DFT results

Ba8 Pd1 Pt3 (space group R-3m) was studied in r2SCAN+rVV10, where its volume equals 44.5 Å³ per atom.

Ba1 Sr3 Zn8 (space group P3m1) was studied in DFT-r2SCAN, where its unscreened plasma energy of free electrons equals 3.59 eV, its least unscreened plasma energy over polarisations equals 3.08 eV, its lowest plasmon equals 10.59 eV, its plasmonic quality −ε1/ε2 at 633 nm equals 0.20, its sunlight absorbed by an opaque piece equals 35 % and its daylight through a 10 nm film equals 24 %.

Cd1 Cr1 F6 Tl1 (space group Imma) was studied in r2SCAN+U, where its mean Bader charge (Tl) equals 0.92 e, its mean Bader charge (Cd) equals 1.52 e, its mean Bader charge (Cr) equals 2.06 e and its mean Bader charge (F) equals -0.75 e.

Within DFT-HSE06, BiCoIrO6 (space group P42nm) is found to have a theoretical band gap of 0.91 eV.

Ag1 Ba2 Ge1 Si2 (space group Fmmm) was studied in DFT-r2SCAN, where its nearest neighbours (Si–Si) equals 2.38 Å, its nearest neighbours (Ge–Si) equals 2.45 Å, its nearest neighbours (Ag–Si) equals 2.55 Å, its nearest neighbours (Ba–Ge) equals 3.44 Å and its nearest neighbours (Ba–Ag) equals 3.51 Å.

H6 K1 Ru1 Y1 (space group F-43m) was studied in DFT-HSE06, where its theoretical least direct gap equals 3.74 eV and its theoretical band gap with spin-orbit coupling equals 3.58 eV.

Bi2 K2 Se6 Sn1 (space group P-31m) was studied in r2SCAN+rVV10, where its volume equals 30.8 Å³ per atom.

Within r2SCAN+U, Cl1 Mo1 O5 P1 Rb1 (space group P4/nmm) is found to have an electron effective mass of 10.00 electron masses.